Computed values

When rhombohedral Au2PtBa3Sb3 (R32) (constrained to the Ba3PtAu2As3 lattice) is calculated with PBEsol, the mean density of states in a window of roughly ±0.2 eV centred on EF is 0.201 states/eV per atom.
We ran MACE-MPA-0 (machine-learned potential) on hexagonal Al3Ag2La (P6/mmm) and found that its elastic constant C44 is 49.35 GPa, its Hill-averaged Poisson ratio is 0.279, its longitudinal sound velocity vl (polycrystalline) is 4.864 km/s, its S-wave velocity of the polycrystalline material is 2.695 km/s and its ΘD (elastic) is 329.0 K.
When Sc3FeO (Pm-3m) is calculated with r2SCAN+rVV10, the mean density of states in a window of roughly ±0.2 eV centred on EF is 0.940 states/eV per atom, the DOS spin polarization near EF is 41.16 % and the max. atomic spin moment ms is 2.871 μ_B.
When orthorhombic SnCoFeMn (Pmmm) (constrained to the MnCoRuSn lattice) is calculated with HSE06 (remark: doubtful), the lowest zone-center optical phonon frequency (negative if imaginary) is 50.85 cm^-1.